Computed values

hybrid DFT (HSE06) predicts that interstitial oxygen near the interface between SiO$_2$ and Si(110) (5.7 Å into the amorphous SiO2 from interface 2, bonded to 1 H + 1 O at charge 0, bonded to 1 H + 1 Si at charge -2) (remark: one site in one model; one charge is only metastable; the defect moves or rebonds away from this site; this method missed its lab check; includes rebonding) has a mass-weighted atomic displacement on charge capture or emission, ΔQ (0/-1) of 5.2 amu^½ Å.

LAK ΔSCF on r2SCAN geometries predicts that a Ga atom (with a share of the trapped electrons; neighbours O at 1.84, 1.91 and 1.94 Å; nearest metal Ga at 2.40 Å; 3.2 Å from the defect) at interstitial H (charge -1; as a hydroxyl; nearest metals Ga at 2.5 Å, Ga at 2.8 Å, Ga at 2.8 Å, Ga at 2.8 Å and Zn at 3.2 Å) in a-Ga-Zn-O (cation ratio Ga:Zn = 5:1) (remark: not checked against measurements; a learned potential made the glass; metals trap two of the electrons; without the cell's charged background, about 0.2 eV higher per unit of positive charge) has a gallium 2p core-level binding energy minus its mean value in the film without defects of -0.48 eV.